Q: What does r²SCAN+rVV10 give for Ag2MgGaTe4 (space group I-4)?
A: The Im ε_inter at ħω = 0.5 eV is 13, the Im ε_inter at ħω = 0.75 eV is 8.2, the Im ε_inter at ħω = 1 eV is 3.8, the Im ε_inter at ħω = 1.25 eV is 2.6, the Im ε_inter at ħω = 1.5 eV is 1.3 and the Im ε_inter at ħω = 2 eV is 1.0.

Task: estimate the r²SCAN+rVV10 result for Ba₂PtAs₂ (space group C2/m).
Answer: Im ε_inter at ħω = 3 eV 7.8 and Im ε_inter at ħω = 5 eV 6.9

Task: estimate the r2SCAN result for Hf6PtSn2 (space group P-62m).
Answer: Im ε_inter at ħω = 0.5 eV 39, Im ε_inter at ħω = 0.75 eV 28, Im ε_inter at ħω = 1 eV 22, Im ε_inter at ħω = 1.25 eV 20, Im ε_inter at ħω = 1.5 eV 24 and Im ε_inter at ħω = 2 eV 21

Task: estimate the r2SCAN result for TiRhAl (space group P6₃/mmc).
Answer: Im ε_inter at ħω = 0.5 eV 67, Im ε_inter at ħω = 0.75 eV 81, Im ε_inter at ħω = 1 eV 51, Im ε_inter at ħω = 1.25 eV 34, Im ε_inter at ħω = 1.5 eV 28 and Im ε_inter at ħω = 2 eV 24

Task: estimate the r²SCAN+rVV10 result for Y₄Bi₃Se (space group Cmmm).
Answer: Im ε_inter at ħω = 0.5 eV 2.3, Im ε_inter at ħω = 0.75 eV 1.2, Im ε_inter at ħω = 1 eV 3.1, Im ε_inter at ħω = 1.25 eV 6.2, Im ε_inter at ħω = 1.5 eV 7.0 and Im ε_inter at ħω = 2 eV 10

Q: What does r2SCAN give for MgZrPtGa (space group F4̄3m)?
A: The Im ε_inter at ħω = 3 eV is 15 and the Im ε_inter at ħω = 5 eV is 14.

Task: estimate the r2SCAN result for Fe₅Rh₂Pt (space group I4/mmm).
Answer: Im ε_inter at ħω = 3 eV 17 and Im ε_inter at ħω = 5 eV 6.6

Task: estimate the r2SCAN result for CaZr₂S₄ (space group Cmcm).
Answer: Im ε_inter at ħω = 0.5 eV 33, Im ε_inter at ħω = 0.75 eV 12, Im ε_inter at ħω = 1 eV 5.6, Im ε_inter at ħω = 1.25 eV 4.0, Im ε_inter at ħω = 1.5 eV 3.2 and Im ε_inter at ħω = 2 eV 7.1

Task: estimate the r2SCAN result for Y₄RuGe₈ (space group Pmm2).
Answer: Im ε_inter at ħω = 0.5 eV 78, Im ε_inter at ħω = 0.75 eV 53, Im ε_inter at ħω = 1 eV 36, Im ε_inter at ħω = 1.25 eV 23, Im ε_inter at ħω = 1.5 eV 17 and Im ε_inter at ħω = 2 eV 14

Task: estimate the r2SCAN result for TiIrGa (space group P6̄2m).
Answer: Im ε_inter at ħω = 3 eV 16 and Im ε_inter at ħω = 5 eV 14

Q: What does r2SCAN give for Sr₃Pd₆PtB₂ (space group R3̄m)?
A: The Im ε_inter at ħω = 0.5 eV is 58, the Im ε_inter at ħω = 0.75 eV is 50, the Im ε_inter at ħω = 1 eV is 30, the Im ε_inter at ħω = 1.25 eV is 33, the Im ε_inter at ħω = 1.5 eV is 21 and the Im ε_inter at ħω = 2 eV is 15.

Q: What does r2SCAN give for Sr3Pt3Sn (space group Cmcm)?
A: The Im ε_inter at ħω = 3 eV is 8.1 and the Im ε_inter at ħω = 5 eV is 5.0.

Q: What does r2SCAN give for Ta₂Mo₃ (space group R3̄m)?
A: The Im ε_inter at ħω = 0.5 eV is 59, the Im ε_inter at ħω = 0.75 eV is 37, the Im ε_inter at ħω = 1 eV is 44, the Im ε_inter at ħω = 1.25 eV is 47, the Im ε_inter at ħω = 1.5 eV is 33 and the Im ε_inter at ħω = 2 eV is 25.

Q: What does r2SCAN give for SrAu₁₀In (space group Pmmm)?
A: The Im ε_inter at ħω = 3 eV is 9.2 and the Im ε_inter at ħω = 5 eV is 4.8.

Q: What does r²SCAN+rVV10 give for YSb₃ (space group Pmm2)?
A: The Im ε_inter at ħω = 0.5 eV is 57, the Im ε_inter at ħω = 0.75 eV is 48, the Im ε_inter at ħω = 1 eV is 41, the Im ε_inter at ħω = 1.25 eV is 29, the Im ε_inter at ħω = 1.5 eV is 24 and the Im ε_inter at ħω = 2 eV is 28.

Q: What does r2SCAN give for KRhHfS3 (space group P21/m)?
A: The Im ε_inter at ħω = 0.5 eV is 2.3, the Im ε_inter at ħω = 0.75 eV is 12, the Im ε_inter at ħω = 1 eV is 6.5, the Im ε_inter at ħω = 1.25 eV is 8.4, the Im ε_inter at ħω = 1.5 eV is 6.6 and the Im ε_inter at ħω = 2 eV is 2.6.

Task: estimate the r2SCAN result for Sr2LaCu6 (space group P6/mmm).
Answer: Im ε_inter at ħω = 3 eV 8.6 and Im ε_inter at ħω = 5 eV 3.2

Task: estimate the r2SCAN result for Pd2PtZn8 (space group C2/m).
Answer: Im ε_inter at ħω = 0.5 eV 62, Im ε_inter at ħω = 0.75 eV 36, Im ε_inter at ħω = 1 eV 22, Im ε_inter at ħω = 1.25 eV 19, Im ε_inter at ħω = 1.5 eV 14 and Im ε_inter at ħω = 2 eV 11

Task: estimate the r²SCAN+U result for RaGdMn₂O₅ (space group P4/mmm).
Answer: Im ε_inter at ħω = 3 eV 0.79 and Im ε_inter at ħω = 5 eV 2.0

Task: estimate the r2SCAN result for Sr₂Rh₃AgSb₄ (space group P4̄m2).
Answer: Im ε_inter at ħω = 3 eV 5.5 and Im ε_inter at ħω = 5 eV 7.0

Task: estimate the r2SCAN result for Mg₂Ir₁₂Si₇ (space group P6̄).
Answer: Im ε_inter at ħω = 0.5 eV 63, Im ε_inter at ħω = 0.75 eV 38, Im ε_inter at ħω = 1 eV 28, Im ε_inter at ħω = 1.25 eV 29, Im ε_inter at ħω = 1.5 eV 35 and Im ε_inter at ħω = 2 eV 20

Q: What does r2SCAN give for CaAgGa3 (space group Cmcm)?
A: The Im ε_inter at ħω = 0.5 eV is 65, the Im ε_inter at ħω = 0.75 eV is 49, the Im ε_inter at ħω = 1 eV is 37, the Im ε_inter at ħω = 1.25 eV is 29, the Im ε_inter at ħω = 1.5 eV is 22 and the Im ε_inter at ħω = 2 eV is 16.

Task: estimate the r2SCAN result for BaAuAl2 (space group R-3m).
Answer: Im ε_inter at ħω = 0.5 eV 30, Im ε_inter at ħω = 0.75 eV 26, Im ε_inter at ħω = 1 eV 16, Im ε_inter at ħω = 1.25 eV 13, Im ε_inter at ħω = 1.5 eV 11 and Im ε_inter at ħω = 2 eV 7.6

Task: estimate the r²SCAN+U+rVV10 result for Co₃TeO₈ (space group R3̄m).
Answer: Im ε_inter at ħω = 3 eV 2.3 and Im ε_inter at ħω = 5 eV 5.6